Within VASP (RPBE), Pt(111) (ε = −2%, T = 110 °C) is found to have a normalized first moment of the d-projected DOS of -2.07 eV, an energy change of the most favourable swap with the second atomic layer of 0.00 eV, a ν_M–CO (atop) of 507 1/cm, a desorption temp. of 367 K and a θ(CO) of 0.50 ML. Pd3Ag/Ag/Pd(111) at −2% strain, 0 °C was studied in RPBE, where its normalized first moment of the d-projected DOS equals -1.78 eV, its energy change of the most favourable swap with the second atomic layer equals -0.12 eV and its adsorption energy per adsorbed CO equals -1.33 eV. Pt3Sn/Pt(111) at −2% strain, 110 °C was studied in RPBE, where its normalized first moment of the d-projected DOS equals -2.43 eV and its energy change of the most favourable swap with the second atomic layer equals 0.45 eV. Au₃Ni/Re(0001) under +0.5% strain at 400 °C was studied in RPBE, where its normalized first moment of the d-projected DOS equals -3.81 eV, its energy change of the most favourable swap with the second atomic layer equals 0.35 eV and its adsorption energy per adsorbed CO equals -1.06 eV. Within our DFT code (PBE), nickel (111) is found to have a normalized first moment of the d-projected DOS of -1.57 eV, an energy change of the most favourable swap with the second atomic layer of 0.00 eV, an offset of OH above the linear scaling relation of -0.07 eV and a η(ORR) of 1.65 V. Within VASP (RPBE), Rh₃Au on Rh(111) is found to have a normalized first moment of the d-projected DOS of -1.67 eV, an energy change of the most favourable swap with the second atomic layer of 1.01 eV, an offset of OH above the linear scaling relation of 0.11 eV and a η(ORR) of 1.08 V. Within our DFT code (PBE), Pt3Sn/Os/Pt(111) at +1.8% strain, 160 °C is found to have a normalized first moment of the d-projected DOS of -2.81 eV, an energy change of the most favourable swap with the second atomic layer of 0.68 eV, an adsorption energy per adsorbed CO of -1.26 eV and a ν_M–CO (atop) of 457 1/cm. Pd₃Au on Pt/Ru(0001) was studied in our DFT code (PBE), where its normalized first moment of the d-projected DOS equals -2.02 eV, its energy change of the most favourable swap with the second atomic layer equals 0.18 eV and its η(ORR) equals 0.778 V. Ir₃Ga/Ir(111) under +2% strain at 210 °C was studied in VASP (RPBE), where its normalized first moment of the d-projected DOS equals -1.79 eV, its energy change of the most favourable swap with the second atomic layer equals -0.29 eV, its adsorption energy per adsorbed CO equals -1.74 eV, its ν_M–CO (atop) equals 513 1/cm and its C–O stretching mode of atop-bound CO equals 2043 1/cm. Within RPBE, the Ir/Rh(111) surface strained by +1.4% at 100 °C is found to have a normalized first moment of the d-projected DOS of -2.05 eV, an energy change of the most favourable swap with the second atomic layer of -0.13 eV and an adsorption energy per adsorbed CO of -1.77 eV. Within our DFT code (PBE), Ir(111) (ε = −1%, T = 400 °C) is found to have a normalized first moment of the d-projected DOS of -2.43 eV, an energy change of the most favourable swap with the second atomic layer of 0.00 eV, a C–O stretching mode of atop-bound CO of 2051 1/cm and a θ(CO) of 0.25 ML. the Pt/Rh/Pd(111) surface strained by −2% was studied in VASP (RPBE), where its normalized first moment of the d-projected DOS equals -2.28 eV, its energy change of the most favourable swap with the second atomic layer equals 0.19 eV, its offset of OH above the linear scaling relation equals 0.16 eV, its η(ORR) equals 0.556 V and its η_HER equals 0.11 V. Within our DFT code (PBE), Rh₃Ag/Ir(111) under −1% strain is found to have a normalized first moment of the d-projected DOS of -1.88 eV, an energy change of the most favourable swap with the second atomic layer of 0.19 eV, an offset of OH above the linear scaling relation of 0.03 eV and a η(ORR) of 1.38 V. Cu3Ru/Rh(111) at −1% strain was studied in our DFT code (PBE), where its normalized first moment of the d-projected DOS equals -2.28 eV, its energy change of the most favourable swap with the second atomic layer equals -0.56 eV, its offset of OH above the linear scaling relation equals -0.13 eV and its η(ORR) equals 1.77 V. the platinum (111) surface at 150 °C with rhodium as its second atomic layer and an applied strain of −2% was studied in our DFT code (PBE), where its normalized first moment of the d-projected DOS equals -2.52 eV, its energy change of the most favourable swap with the second atomic layer equals 0.32 eV, its ν_M–CO (atop) equals 494 1/cm, its desorption temp. equals 421 K and its θ(CO) equals 0.46 ML. Within VASP (RPBE), +1.5% strained Rh/Co/Ru(0001) at 250 °C is found to have a normalized first moment of the d-projected DOS of -1.44 eV, an energy change of the most favourable swap with the second atomic layer of 0.18 eV, an adsorption energy per adsorbed CO of -1.53 eV and a C–O stretching mode of atop-bound CO of 2028 1/cm. Au/Ir(111) was studied in RPBE, where its normalized first moment of the d-projected DOS equals -3.75 eV, its energy change of the most favourable swap with the second atomic layer equals 1.44 eV and its offset of OH above the linear scaling relation equals 0.04 eV. Within RPBE, the Pd/Ir(111) surface strained by −1.3% is found to have a normalized first moment of the d-projected DOS of -2.30 eV, an energy change of the most favourable swap with the second atomic layer of 0.77 eV and an offset of OH above the linear scaling relation of 0.06 eV. Within RPBE, Cu3Rh/Rh(111) at −1% strain is found to have a normalized first moment of the d-projected DOS of -2.07 eV and an energy change of the most favourable swap with the second atomic layer of 0.38 eV. Within RPBE, Pd3Rh/Rh/Pt(111) at +1.5% strain is found to have a normalized first moment of the d-projected DOS of -1.99 eV. the Pd/Rh(111) surface was studied in our DFT code (PBE), where its normalized first moment of the d-projected DOS equals -2.23 eV, its energy change of the most favourable swap with the second atomic layer equals 0.42 eV, its offset of OH above the linear scaling relation equals 0.03 eV and its η(ORR) equals 0.834 V. Pd₃Rh/Ir(111) under +2% strain at 250 °C was studied in our DFT code (PBE), where its normalized first moment of the d-projected DOS equals -2.26 eV, its energy change of the most favourable swap with the second atomic layer equals 0.10 eV, its adsorption energy per adsorbed CO equals -1.95 eV, its ν_M–CO (atop) equals 489 1/cm and its C–O stretching mode of atop-bound CO equals 2018 1/cm.